First-principles data

BaCa2O3 [Immm] / DFT (r2SCAN) / hole conductivity effective mass (directional harmonic mean): 0.966 m_0
InGa3Se4Te2 [Cm] / DFT (r2SCAN) / hole conductivity effective mass (directional harmonic mean): 0.790 m_0
AlNbO4 [I-4m2] / SCAN / hole conductivity effective mass (directional harmonic mean): 2.826 m_0
BeOsSi [I4mm] / TM (remark: doubtful) / hole conductivity effective mass (directional harmonic mean): 0.320 m_0
Ir4P4Te3S [R3] / DFT (LDA) / hole conductivity effective mass (directional harmonic mean): 0.372 m_0 / E_mix (ref. IrPTe and IrPS, both P213): 64.38 meV/atom
CuCNTe [P63mc] / vdW-DF2 / hole conductivity effective mass (directional harmonic mean): 0.398 m_0
Cs2Mg2PBi [P4mm] / DFT (r2SCAN) / hole conductivity effective mass (directional harmonic mean): 0.565 m_0
Cs3SO4Cl [P-43m] / vdW-DF2 (remark: doubtful) / hole conductivity effective mass (directional harmonic mean): 4.088 m_0
RhAsTe [Pca21] / DFT (r2SCAN) / hole conductivity effective mass (directional harmonic mean): 0.286 m_0
GdZnAsO [R-3m] / hybrid DFT (HSE06) / hole conductivity effective mass (directional harmonic mean): 0.286 m_0 / maximum site-projected spin moment: 6.859 μB
Rb3K2I5 [Immm] / DFT (LDA) / hole conductivity effective mass (directional harmonic mean): 0.882 m_0
Rb3Ag3Sb2 [R-3m] / OFR2 / hole conductivity effective mass (directional harmonic mean): 0.699 m_0